Simulation summary

compound; space group; method; heat of formation [eV atom⁻¹]
Eu2Zn2GeSn; P-6m2; DFT-PBEsol; -0.6